Simulation summary

At the optB86b-vdW level, a sheet of SnWS2Se2 shows a work function of 5.8 eV.
At the PBEsol+D3 level, Mg5ZnSe6 in Cmmm shows a computed smallest direct gap of 1.012 eV.
According to DFT (PBEsol), Fe3Pd2 in I4/mmm (cell parameters taken from Fe3Ni2) has a density of states within about 0.2 eV of the Fermi level of 1.195 states/eV per atom, a spin polarisation near the Fermi level of -30.05 % and a largest spin moment on one atom of 2.793 μB.
At the PBE0@PBE level, Mg2Pb2SeTe3 in Fmm2 shows a computed smallest direct gap of 2.382 eV.
At the PBE0@PBE level, BC2P in P222_1 (-3.6% strain along the [100] axis, no transverse cell relaxation) shows a computed smallest direct gap of 2.348 eV.
At the DFT (PBE) level, Li8MgCo4Hg3 in P-42m shows a largest spin moment on one atom of 1.530 μB.
According to DFT (PBE), ZrTiSi2 in P2_1/m (biaxial ε_∥ = +0.5%, (100) plane) has a longest distance from Ti to its first shell of neighbours of 2.864 Å and a strain normal to the (100) plane of -0.261 %.
According to DFT (PBE), NdLa in R-3m (+0.75% biaxial strain in the (0001) plane) has a strain normal to the (0001) plane of -0.268 %.
At the RPBE level, a sheet of InTeI (+3% uniaxial strain along a shortest lattice vector) shows an energy relative to the unstrained cell of 2.952 meV/atom and a uniaxial stress, positive in tension of 0.526 N/m.
At the DFT (PBEsol) level, Hf5SiN8 in R-3m shows a lattice constant a of 6.311 Å, a lattice constant c of 14.86 Å, a density of 10.04 g/cm³, a mean distance to the nearest neighbour of 2.028 Å, a shortest distance from Hf to its first shell of neighbours of 1.980 Å and a longest distance from Hf to its first shell of neighbours of 2.168 Å.
According to r2SCAN meta-GGA, luzonite Ga3AlAs4 (biaxial ε_∥ = -1.2%, (001) plane) has a volume of 23 Å³/atom.
At the DFT-LDA level, ScGa2AlO6 in R3 shows a bulk modulus of 228 GPa.